Calculated properties

* Cu2 Ti1 Zn1 (Fm-3m, no. 225): DFT-HSE06 density of states within about 0.2 eV of the Fermi energy 0.308 states/eV per atom, mean carrier speed at the Fermi energy 5.711 10⁵ m/s